r2SCAN+rVV10 run on NbMnO4 in I41md finished: volume = 11.0 Å³/atom
r2SCAN meta-GGA run on Cu3Ac3Sb4 in I-43d finished: magnetic moment = 0.00 μB/atom
r2SCAN+U run on MnZnGeO4 in Pnma finished: formation energy = -1.90 eV/atom
DFT (PBE) run on Zn2Rh2Sr in I4/mmm finished: formation energy = -0.31 eV/atom
r2SCAN meta-GGA run on Li3BAs2Se8 in P1 finished: volume = 24.5 Å³/atom
DFT (PBE) run on Zr3Bi in I-4 finished: formation energy = -0.26 eV/atom
r2SCAN meta-GGA run on PuF4 in Fmm2 finished: volume = 13.4 Å³/atom
r2SCAN+U run on FeVO4 in C2 finished: magnetic moment = 0.00 μB/atom
r2SCAN meta-GGA run on HgCs2SiF6 in Fm-3m finished: magnetic moment = 0.00 μB/atom
r2SCAN meta-GGA run on SnRb in P42/nmc finished: formation energy = -0.36 eV/atom
r2SCAN meta-GGA run on IrRuLaO6 in P312 finished: largest atomic moment = 1.30 μB, magnetisation = 0.00 T
r2SCAN meta-GGA run on Nb5CeO14 in P21/m finished: magnetic moment = 0.00 μB/atom